Calculated properties

Q: What does rev-vdW-DF2 give for Cu(hfac)(cod) adsorbed on Al/Cu-terminated θ-CuAl2(101) (cod: 1,5-cyclooctadiene, hfac: hexafluoroacetylacetonate)?
A: The r_max(C–C), adsorbate-internal bonds is 1.55 Å, the Cu–O bond length in the adsorbate is 2.21 Å, the r_max(O–C), adsorbate-internal bonds is 1.44 Å and the r_max(C–F), adsorbate-internal bonds is 1.41 Å.

Q: What does rev-vdW-DF2 give for Rh(acac)(cod) adsorbed on Rh(111) precovered with 15.9 Zn per nm² (1.57 nm² cell, acac: acetylacetonate, cod: 1,5-cyclooctadiene)?
A: The r_max(C–C), adsorbate-internal bonds is 1.54 Å, the Rh–O bond length in the adsorbate is 2.05 Å, the C–O bond length in the adsorbate is 1.28 Å and the r_max(Rh–C), adsorbate-internal bonds is 2.13 Å.

Q: What does rev-vdW-DF2 give for Al/Ru-terminated RuAl(110) with adsorbed cyclo-CH2CH2CH2CH2CH2CH2?
A: The r_max(C–C), adsorbate-internal bonds is 1.53 Å.

Q: What does rev-vdW-DF2 give for CH3N(CH3)CH2C(CH3)O adsorbed on Al/Ni-terminated NiAl(110) precovered with 2.4 dmap per nm² (1.64 nm² cell, dmap: 1-dimethylamino-2-propoxide) (remark: the layer has a lower arrangement that the search missed)?
A: The r_max(C–C), adsorbate-internal bonds is 1.52 Å, the C–O bond length in the adsorbate is 1.22 Å and the r_max(C–N), adsorbate-internal bonds is 1.46 Å.